According to DFT-PBEsol, the (001) surface of B11 ZrAg (P4/nmm) (13.1 Å film) has a work function of 4.06 eV. At the SevenNet-l3i5 (machine-learned potential) level, Y2VPO8 (I-4m2, No. 119) shows a bulk modulus of 128 GPa. At the DFT-PBE level, a (100)-oriented IrNiSi2 surface (Pmn2_1, No. 31) (5.2 Å thin film) shows a mean distance to the nearest neighbour of 2.311 Å, a distance between the film's outermost nuclei of 3.424 Å and a shortest distance between two atoms of 2.269 Å. According to DFT-PBE, B1 PbTe has a calculated band gap of 0.71 eV. Measurements on it find a band gap of 0.29 eV (NaCl type, at L).